Crystal	System	Theory	Remark	Height above the mid-plane of the sheet [Å]
single Sr atom on free-standing monolayer 1H-MoSe2 with one Se of the top layer substituted by O	relaxed adsorption geometry, approach from above	r2SCAN+rVV10	this method missed its lab check	3.15
one Sc atom on free-standing monolayer InSe with one Se vacancy in the upper face	where it lands from below	r2SCAN+rVV10	this method missed its lab check	-3.60